Calculated properties

Within r²SCAN, intermetallic MnCo [P4/nmm] is found to have an atomic volume of 12 Å³/atom.

Within r²SCAN, the calcium vanadium nitride Ca2VN3 [C2/c] is found to have a calculated band gap E_g of 2.0 eV.

Ba2SrH4Cl2 [I4/mmm] was studied in an estimate of Ce³⁺'s light (r2SCAN+U ΔSCF and a learned potential's force constants), where its estimated Stokes shift for trivalent cerium equals 0.46 eV and its estimated FWHM of each of the two Ce³⁺ emission bands at room temperature equals 366 meV.

Within r²SCAN, intermetallic AuZnGa [F-43m] is found to have a net magnetic moment μ of 0.0 μB/atom.

The (011) surface of K3Gd(BO3)2 [Pnma] was studied in r²SCAN, where its E_surf equals 0.6 J/m².

Within r2SCAN+rVV10, CdF2·2H2O [P42/nmc] is found to have a net magnetic moment μ of 0.0 μB/atom.

Within r2SCAN+rVV10, intermetallic Nb6PdZn [Pm-3] is found to have a mass density of 8.88 g/cm³, an energy above the convex hull of competing phases of 57 meV/atom, an energy of cohesion of 5.95 eV per atom and a total DOS at the Fermi energy of 1.30 per eV per atom.

stannite Cu2HgSiTe4 [I-42m] was studied in r2SCAN+rVV10, where its modulus of rigidity (G) equals 24 GPa and its E equals 63 GPa.

NiSO4 [Cmcm] was studied in HSE06, where its calculated smallest direct gap equals 5.28 eV.

Within r²SCAN, the intermetallic Ba2PdPt(10-10) surface [P-3m1] is found to have an E_surf of 0.6 J/m².

MgGa4As2S4 [I-42d] was studied in r2SCAN+rVV10, where its atomic volume equals 22 Å³/atom.

the titanium indium boride Ti2InB2 [P-6m2] was studied in r²SCAN, where its modulus of rigidity (G) equals 128 GPa and its E equals 301 GPa.

Within r2SCAN with spin-orbit coupling, ΔSCF scaled to measurement, Cs3Sc2Br9 [P63/mmc] is found to have a Bi³⁺ A-band absorption energy of 3.33 eV.

Within r²SCAN, the (311) surface of CaEu2As4 [Fdd2] is found to have a r2SCAN molecular adsorption energy of NH3 of -0.97 eV.

PbSn(PO4)2 [P21/c] was studied in r2SCAN+rVV10, where its mass density equals 5.50 g/cm³, its energy above the convex hull of competing phases equals -21 meV/atom and its energy of cohesion equals 5.27 eV per atom.

Within r2SCAN+rVV10, Tc3Ge2As [P212121] is found to have a net magnetic moment μ of 0.0 μB/atom.

ordered InAs0.25P0.75 [I-42m] was studied in r2SCANh, where its heat of formation equals -0.4 eV per atom.

KAgZrTe2S [P21/m] was studied in r2SCAN+rVV10, where its atomic volume equals 28 Å³/atom.

the lanthanum tantalum oxide LaTaO4 [P21] was studied in r²SCAN, where its net magnetic moment μ equals 0.0 μB/atom.

HfNbO3N [P21] was studied in HSE06, where its calculated band gap E_g equals 3.7 eV.

the ruthenium hafnium germanide Ru2HfGe [Fm-3m] was studied in r²SCAN, where its bulk modulus K equals 233 GPa.

the LiGaSiO4(110) surface [Imma] was studied in r²SCAN (remark: may be polar), where its E_surf equals 1.3 J/m².

the actinium copper silicide AcCu2Si2 [I4/mmm] was studied in r²SCAN, where its net magnetic moment μ equals 0.0 μB/atom.

the sodium iron oxide Na2FeO4 [Cmcm] was studied in r2SCAN+U+rVV10, where its max. atomic moment equals 1.40 Bohr magnetons, its magnetisation μ_0M equals 0.00 T and its E(lowest non-FM order) − E(FM) equals -3 meV per magnetic atom.